First-principles data

bare W(110), reaction HfCp(NMe2)3 → C11H22HfN3* + H* (by C-H scission; HfCp(NMe2)3 = (cyclopentadienyl)tris(dimethylamido)hafnium) at a full inhibitor layer of butanoic acid (bound by nPrCOOH → C4H7O* + O* + ½ H2; 4.0 per nm²), 1.48 nm² cell | r2SCAN+rVV10 (remark: not checked against measurements) | transition-state energy (relative to the separated reactants) -0.04 eV | activation barrier (from the adsorbed state) 1.00 eV | shift of the transition-state energy by the inhibitor (inhibited less uninhibited surface, each at its best site) 3.17 eV
methylated amorphous SiO2 with 2.8 × 10¹⁴ Si-CH3/cm² and 1.4 × 10¹⁴ OH/cm² (SiOCH model), reaction O-H* + Ru(tmm)(CO)3 → O-Ru(CO)3(tmm·H)* (Ru(tmm)(CO)3 = tricarbonyl(trimethylenemethane)ruthenium) at a full inhibitor layer of tris(dimethylamino)(methyl)silane (bound by SiMe(NMe2)3 + H* → SiC5H15N2* + C2H7N; 0.7 per nm²), 1.45 nm² of surface per supercell | ωB97M-V//r2SCAN+rVV10 (remark: not checked against measurements; one patch of a glass that a learned potential made; the slab may have a lower form) | transition-state energy (relative to the separated reactants) 1.33 eV | activation barrier (from the adsorbed state) 1.92 eV | shift of the transition-state energy by the inhibitor (inhibited less uninhibited surface, each at its best site) 0.70 eV | reaction energy (from the separated reactants to the adsorbed products) 0.15 eV
amorphous Si3N4 with 4.3 NH2 and 4.3 NH per nm², reaction [C4H10N]H* + HfCp(NMe2)3 → [C4H10N]Hf(C5H5)(NMe2)2* + HNMe2 (HfCp(NMe2)3 = (cyclopentadienyl)tris(dimethylamido)hafnium) at a full inhibitor layer of butylamine (bound by BuNH2 → C4H11N*; 1.7 per nm²), less one molecule per cell,, 1.16 nm² cell | r2SCAN+rVV10 (remark: not checked against measurements; its edge-sharing tetrahedra may be unusually reactive; one patch of a glass that a learned potential made; the slab has a lower form) | transition-state energy (relative to the separated reactants) -0.51 eV | activation barrier (from the adsorbed state) 0.66 eV | reaction energy (from the separated reactants to the adsorbed products) -0.82 eV | reaction energy (from the separated reactants to the separated products) -0.83 eV
amorphous Al2O3 with 7.2 OH per nm², reaction Mo(CO)6 → Mo(CO)5* + CO at a full inhibitor layer of (dimethylamino)dimethyl(octyl)silane (bound by SiMe2(nOct)(NMe2) + H* → SiC10H23* + C2H7N; 2.7 per nm²), less one molecule per cell,, 1.11 nm² cell | HSE06-D3(BJ)//r2SCAN+rVV10 (remark: not checked against measurements; an unconfirmed saddle; one patch of a glass that a learned potential made; the slab has a lower form) | transition-state energy (relative to the separated reactants) 1.20 eV | activation barrier (from the adsorbed state) 1.82 eV
bare TiN(100) surface, reaction WCl5 → WCl4* + Cl* at a full inhibitor layer of aniline (bound by aniline → C6H6N* + ½ H2; 4.5 per nm²), 1.78 nm² of surface per supercell | rev-vdW-DF2//r2SCAN+rVV10 (remark: not checked against measurements; the top may be a constrained point on the way into the layer) | transition-state energy (relative to the separated reactants) 0.90 eV | shift of the transition-state energy by the inhibitor (inhibited less uninhibited surface, each at its best site) 5.16 eV
bare Ru(0001), reaction Ru(tmm)(CO)3 → Ru(tmm)(CO)3* (between the inhibitors; Ru(tmm)(CO)3 = tricarbonyl(trimethylenemethane)ruthenium) at a full inhibitor layer of pivalic acid (bound by tBuCOOH → C5H9O2* + ½ H2; 3.8 per nm²), less one molecule per cell,, 1.57 nm² cell | rev-vdW-DF2//r2SCAN+rVV10 (remark: not checked against measurements; the inhibitors move aside, over an unknown barrier; the top may be a constrained point on the way into the layer) | transition-state energy (relative to the separated reactants) 0.29 eV | activation barrier (from the adsorbed state) 0.72 eV
HfO2 in the amorphous state, reaction Hf-O + H2 → Hf-H + H-O of one molecule with one Hf-O bond, for one 2.17 Å Hf–O linkage taken as typical, its attacked Hf having 7 bonds to O and its outgoing O bridging 4 Hf at 101°, 106° and 130° to the linkage | PBE0-D3(BJ) on r2SCAN+rVV10 geometries (remark: barely checked against measurements; a learned potential made the glass; probably about 0.2 eV too low, to judge by coupled cluster on molecules; the search is unsure in glasses with a metal; the attacked bond doesn't fully break) | transition-state energy (relative to the free gas and the empty glass) 2.05 eV | activation barrier (from the molecule's lowest state beside the bond) 1.75 eV
Cu (111), bare, reaction HfCp(NMe2)3 → Hf(C5H5)(NMe2)2* + NMe2* (HfCp(NMe2)3 = (cyclopentadienyl)tris(dimethylamido)hafnium) at a full inhibitor layer of pyrrole (bound by pyrrole → C4H4N* + ½ H2; 4.0 per nm²), 1.48 nm² of surface per supercell | rev-vdW-DF2//r2SCAN+rVV10 (remark: not checked against measurements; an unconfirmed saddle; the inhibitors move aside, over an unknown barrier) | transition-state energy (relative to the separated reactants) 0.69 eV | activation barrier (from the adsorbed state) 1.51 eV | shift of the transition-state energy by the inhibitor (inhibited less uninhibited surface, each at its best site) 0.88 eV